tetragonal Cu2GaNi6 (space group P42/mnm); r²SCAN; formation energy: -0.07 eV atom⁻¹
orthorhombic Ba3CuGa4 (space group Pmmn); r²SCAN; formation energy: -0.42 eV atom⁻¹
trigonal Cr7Ti5 (space group P-3m1); r²SCAN; formation energy: 0.15 eV atom⁻¹
Y4ZrRh5 (space group P4/mmm); r²SCAN; formation energy: -0.87 eV atom⁻¹
triclinic C10H15Br2N3Zn (space group P-1); r²SCAN+rVV10; formation energy: -0.19 eV atom⁻¹
rhombohedral O3Pd2Rb (space group R-3m); r²SCAN; formation energy: -0.91 eV atom⁻¹
monoclinic Al2La8Ru (space group C2/m); r²SCAN; formation energy: -0.25 eV atom⁻¹
KAl2Br8 (space group P-1); r²SCAN+rVV10; formation energy: -1.24 eV atom⁻¹
monoclinic CaGeP2 (space group C2/c); r²SCAN; formation energy: -0.65 eV atom⁻¹
trigonal CCrV (space group P3m1); r²SCAN; formation energy: -0.25 eV atom⁻¹
tetragonal BaCu4O4 (space group P4/nbm); r²SCAN+U; formation energy: -1.13 eV atom⁻¹
rhombohedral AuMg4PtRh2 (space group R-3m); r²SCAN; formation energy: -0.66 eV atom⁻¹